Computed values

## wurtzite InN (P63mc), -1.5% biaxial strain in the (10-10) plane
PET-MAD-S 1.6+D3(BJ) (machine-learned potential) results
lowest Γ-point phonon frequency excluding acoustic modes (imaginary reported as negative): 86.51 cm⁻¹

## cubic BaZrO3
PET-OMat-S (machine-learned potential) results
lowest Γ-point phonon frequency excluding acoustic modes (imaginary reported as negative): 100.2 cm⁻¹

## Li2FeCuO4 (I-4m2, No. 119)
PET-OMat-S (machine-learned potential) results
lowest Γ-point phonon frequency excluding acoustic modes (imaginary reported as negative): 179.0 cm⁻¹

## ScGaAs2O8 (P-4)
MACE-MPA-0 (machine-learned potential) results
lowest Γ-point phonon frequency excluding acoustic modes (imaginary reported as negative): 27.98 cm⁻¹

## MoTe2, isolated sheet
GGA-PBE results
lowest Γ-point phonon frequency excluding acoustic modes (imaginary reported as negative): 111.5 cm⁻¹

## trigonal Te (P3_121, No. 152), +2.4% biaxial strain in the (0001) plane
PBE+D3 results
lowest Γ-point phonon frequency excluding acoustic modes (imaginary reported as negative): 81.08 cm⁻¹

## AlInGa2O6 (R3, No. 146)
MACE-MPA-0 (machine-learned potential) results
lowest Γ-point phonon frequency excluding acoustic modes (imaginary reported as negative): 142.8 cm⁻¹

## TaNbP2 (Imm2), +2.4% biaxial strain in the (010) plane, other dimensions held
GGA-PBE results
lowest Γ-point phonon frequency excluding acoustic modes (imaginary reported as negative): 147.5 cm⁻¹

## gray antimony (Sb)
PBE+D3 results
lowest Γ-point phonon frequency excluding acoustic modes (imaginary reported as negative): 103.1 cm⁻¹

## cubic Ag2O (Pn-3m, No. 224), +1.6% biaxial strain in the (001) plane
DFT-LDA results
lowest Γ-point phonon frequency excluding acoustic modes (imaginary reported as negative): 28.48 cm⁻¹

## InGa3Se2S2 (P3m1, No. 156), -3% uniaxial strain along [1-100]
PBE+D3(BJ) results
lowest Γ-point phonon frequency excluding acoustic modes (imaginary reported as negative): 17.99 cm⁻¹

## La2YAlO6 (P-6m2, No. 187)
MACE-MPA-0 (machine-learned potential) results
lowest Γ-point phonon frequency excluding acoustic modes (imaginary reported as negative): -187.1 cm⁻¹

## InCu7O4 (C2/m), -1% biaxial strain in the (001) plane
GGA-PBEsol results
lowest Γ-point phonon frequency excluding acoustic modes (imaginary reported as negative): 32.79 cm⁻¹

## PbSnO2 (P4/nmm, No. 129), -1.6% biaxial strain in the (001) plane
PBE+D3(BJ) results
lowest Γ-point phonon frequency excluding acoustic modes (imaginary reported as negative): 40.23 cm⁻¹

## B2AsSb (P-4m2, No. 115), +2% biaxial strain in the (001) plane, other dimensions held
GGA-PBE results
lowest Γ-point phonon frequency excluding acoustic modes (imaginary reported as negative): 155.8 cm⁻¹

## Al2NP (P3m1, No. 156), +2% biaxial strain in the (0001) plane, other dimensions held
PET-MAD-S 1.6 (machine-learned potential) results
lowest Γ-point phonon frequency excluding acoustic modes (imaginary reported as negative): 170.4 cm⁻¹

## Ca2RuTaO6 (I4/m, No. 87)
MACE-MPA-0 (machine-learned potential) results
lowest Γ-point phonon frequency excluding acoustic modes (imaginary reported as negative): -128.4 cm⁻¹

## SrCu3AuSb2 (R3m, No. 160)
MACE-MPA-0 (machine-learned potential) results
lowest Γ-point phonon frequency excluding acoustic modes (imaginary reported as negative): 31.09 cm⁻¹

## ScBiSe2Te, isolated sheet
GGA-PBEsol results
lowest Γ-point phonon frequency excluding acoustic modes (imaginary reported as negative): 49.09 cm⁻¹

## Y2GaP3 (P-6m2)
PET-OMat-S (machine-learned potential) results
lowest Γ-point phonon frequency excluding acoustic modes (imaginary reported as negative): -41.27 cm⁻¹

## K2BrI (P4/mmm, No. 123)
PET-OMAD-S (machine-learned potential) results
lowest Γ-point phonon frequency excluding acoustic modes (imaginary reported as negative): 32.56 cm⁻¹

## Ta2TiN3 (P-6)
PET-OMat-S (machine-learned potential) results
lowest Γ-point phonon frequency excluding acoustic modes (imaginary reported as negative): 154.5 cm⁻¹

## Cd2SeS (P-4m2, No. 115)
GGA-PBEsol results
lowest Γ-point phonon frequency excluding acoustic modes (imaginary reported as negative): 48.24 cm⁻¹

## TiSiC2 (P3m1, No. 156)
MACE-MPA-0 (machine-learned potential) results
lowest Γ-point phonon frequency excluding acoustic modes (imaginary reported as negative): 68.93 cm⁻¹